Simulation summary

[r2SCAN+rVV10] α-cristobalite SiO2(101) with 4.9 single silanols per nm², band of the O-H stretch of hydrogen-bonded OH bonded to Hf and Si (one mode per cell) at the reacting site before the step O-HfI3* + NH3 → O-HfI2(NH2)* + HI (earlier: HfI4 binds at O-H and loses I as HI), 1.6 nm² cell (remark: such values missed their lab check in r2SCAN+rVV10; rough for a hydrogen-bonded group): band position with Morse anharmonic correction = 3273 1/cm
[r2SCAN+rVV10] amorphous InGaZnO4 with 6.9 OH per nm², band of the O-H stretch of weakly hydrogen-bonded OH bonded to In and Zn (one mode per cell) at the reacting site after the step O-H* + O-SiH2(NHtBu)* → (O)2SiH2* + tBuNH2 (earlier: SiH2(NHtBu)2 binds at O-H and loses NHtBu as tBuNH2), 1.2 nm² cell (remark: such values missed their lab check in r2SCAN+rVV10; one small patch, and a learned potential made the glass; the product may have lower forms; rough for a hydrogen-bonded group): band position with Morse anharmonic correction = 3525 1/cm
[r2SCAN+rVV10] saturated GaN(10-10) with one Ga–NH2 bond per topmost Ga and one N–H bond per topmost N, band of the N-H stretch of weakly hydrogen-bonded NH bonded to three Ga (one mode per cell) at the reacting site before the step N-H* + HfCl4 → N-HfCl3* + HCl, cell covering 1.0 square nanometres (remark: rough for a hydrogen-bonded group): band position with Morse anharmonic correction = 3158 1/cm
[r2SCAN+rVV10] hydroxylated α-Al2O3(0001), with 15.3 bridging OH per nm², band of the O-H stretch of weakly hydrogen-bonded OH bonded to two Al (one mode per cell) at the reacting site after the step O-H* + SiPh(OMe)3 → O-SiPh(OMe)2* + MeOH, 1.4 nm² cell (remark: such values missed their lab check in r2SCAN+rVV10; the product may have lower forms; rough for a hydrogen-bonded group): band position with Morse anharmonic correction = 3597 1/cm
[r2SCAN+rVV10] hydroxylated monoclinic HfO2(-111), with 2.3 terminal OH and 2.3 bridging OH per nm², band of the O-H stretch of hydrogen-bonded OH bonded to two Hf (the 3rd highest in wavenumber of 3 such; one mode per cell) at the reacting site after the step O-H* + TaCl5 → O-TaCl4* + HCl, 1.3 nm² cell (remark: such values missed their lab check in r2SCAN+rVV10; the product may have lower forms; rough for a hydrogen-bonded group): band position with Morse anharmonic correction = 2751 1/cm
[r2SCAN+rVV10] β-Si3N4(10-10) (NH2: 4.5 nm⁻², NH: 4.5 nm⁻²), band of the antisymmetric N-H stretch of hydrogen-bonded NH2 bonded to Si (2 modes per cell) at the reacting site before the step N-H* + SiMe3(NMe2) → N-SiMe3* + HNMe2, cell covering 1.3 square nanometres (remark: such values missed their lab check in r2SCAN+rVV10; rough for a hydrogen-bonded group): band position with Morse anharmonic correction = 3372 1/cm
[r2SCAN+rVV10] saturated AlN(10-10) with one Al–NH2 bond per topmost Al and one N–H bond per topmost N, band of the N-H stretch of weakly hydrogen-bonded NH bonded to three Al (one mode per cell) at the reacting site before the step N-H* + N-Hf(NH2)3* → (N)2Hf(NH2)2* + NH3 (earlier: HfCl4 binds at N-H and loses Cl as HCl, then NH3 replaces the grafted group's Cl with NH2, releasing HCl (three times)), cell covering 0.9 square nanometres (remark: rough for a hydrogen-bonded group): band position with Morse anharmonic correction = 3213 1/cm